Simulation summary

crystal & space group & case & method & remark & result \\
\hline
Ti3AuN2 & P6_3/mmc, No. 194 & - & r²SCAN-L & - & electronic density of states near the Fermi level (within about 0.4 eV) 0.588 states/eV per atom \\
V3In & P4/mmm & - & HSE & - & electronic density of states near the Fermi level (within about 0.4 eV) 0.502 states/eV per atom; maximum zone-centre phonon frequency ω$_{max}$ of the modelled cell 303.7 cm^-1 \\
triclinic Bi$_2$Te$_2$SeS & P$\bar{1}$, triclinic & cell parameters taken from Sb$_2$Te$_2$SeS & EV93 & - & electronic density of states near the Fermi level (within about 0.4 eV) 0.453 states/eV per atom \\
LaSnP2 & P4/mmm & - & r²SCAN & doubtful & electronic density of states near the Fermi level (within about 0.4 eV) 0.345 states/eV per atom \\
monoclinic In$_3$Se$_2$S$_2$ & C2/m, monoclinic & - & HSEsol & - & electronic density of states near the Fermi level (within about 0.4 eV) 0.170 states/eV per atom \\
hexagonal CaPt$_3$Al$_2$ & P6/mmm, hexagonal & - & GGA-PBEsol & doubtful & electronic density of states near the Fermi level (within about 0.4 eV) 0.264 states/eV per atom \\
FeGe$_2$RuSr & F222 & - & HSE & - & electronic density of states near the Fermi level (within about 0.4 eV) 0.286 states/eV per atom; DOS spin polarization near E$_F$ 20.38 %; largest atomic spin magnetic moment 3.067 μ_B \\
trigonal Eu$_3$Mg$_2$Cu$_2$P$_4$ & P$\bar{3}$m1, trigonal & cell parameters taken from Ba$_3$Mg$_2$Cu$_2$P$_4$ & LDA & - & electronic density of states near the Fermi level (within about 0.4 eV) 1.881 states/eV per atom; DOS spin polarization near E$_F$ 95.92 %; largest atomic spin magnetic moment 6.749 μ_B \\